When gaseous MgCp2(OH2) (name: aquabis(cyclopentadienyl)magnesium) is calculated with ωB97M-V without VV10//ωB97X-D3(BJ), the μ is 4.07 D.

We ran ωB97X-D3(BJ) on gaseous SiHCl2OCH2CH3 and found that its dipole moment μ is 1.67 D.

When gaseous Hf(CH3O)3F is calculated with ωB97X-D3(BJ), the dipole moment μ is 2.87 D.

We ran ωB97X-D3(BJ) on gaseous CH3SiH(CH3)SiF2CH3 and found that its dipole moment μ is 2.23 D.

When gaseous Ir(cod)Cp (cod: 1,5-cyclooctadiene) is calculated with ωB97X-D3(BJ), the dipole moment μ is 0.89 D.

When gaseous Hf(NH2)2Cl2 is calculated with ωB97X-D3(BJ), the dipole moment μ is 3.26 D.

When gaseous Ta(CH3O)4Cl is calculated with ωB97X-D3(BJ), the dipole moment μ is 2.04 D.

When gaseous Sc(NH2)(NEtMe)2 (name: amidobis(ethylmethylamido)scandium) is calculated with ωB97M-V without VV10//ωB97X-D3(BJ), the μ is 0.11 D.